First-principles data

When the (110) facet of TiMoSi₄ in F222, orthorhombic (t_film = 8.2 Å) is calculated with MACE-MPA-0 (machine-learned potential), the surface energy σ is 2.38 J m-2.
We ran MACE-MPA-0 (machine-learned potential) on the (112̄0) facet of CuPt-ordered Ga₂PAs in R3m, rhombohedral (t_film = 7.8 Å) and found that its surface energy σ is 0.62 J m-2.
We ran GGA-PBEsol on the (100) facet of KIn₂Ga₂ in I4/mmm, tetragonal (t_film = 4.6 Å) and found that its surface energy σ is 0.53 J m-2.
When the (112̄0) facet of In₄GaAs₅ in R3m, rhombohedral (t_film = 6.4 Å) is calculated with MACE-MPA-0+D3(BJ) (machine-learned potential), the surface energy σ is 0.68 J m-2.
We ran DFT-LDA on the (100) facet of KCoMnAs₂ in I4̄m2, tetragonal (t_film = 7.6 Å) (remark: doubtful: it includes the strain energy of another functional's geometry) and found that its surface energy σ is 1.18 J m-2.
When the (111) surface of Au in Fm-3m (9.5 Å film) is calculated with r2SCAN meta-GGA, the surface energy σ is 0.86 J m-2. In experiments on Au (Fm-3m), the mean surface energy is 1.35 J/m² (solid-vapor).
When the (0001) surface of Ni3Sn in P63/mmc (8.4 Å film) is calculated with GGA-PBEsol, the surface energy σ is 1.67 J m-2.
We ran r2SCAN meta-GGA on the (001) facet of bcc In (t_film = 5.7 Å) (remark: doubtful: it includes the strain energy of another functional's geometry) and found that its surface energy σ is 0.47 J m-2. In the lab, In (I4/mmm) shows a mean surface energy of 0.63 J/m² (generally measured just below the melting point).